DFT results

Formula, Symmetry, System, Functional, Remark, Result
fluorite-type CoSi2, No. 225, "neutral point defect Va_Co, 24-atom cell, Si-rich", DFT (PBEsol), -, formation enthalpy 0.93 eV
In6Ga6P9SbAs2, Pm, -, DFT-LDA, doubtful, mh* (harmonic average over directions) 0.090 m_0